Simulation summary

* zirconium silicate [I4₁/amd, No. 141], substitutional Al on the Si site: r2SCAN aluminum Bader net charge at a total defect charge of -1 2.57 e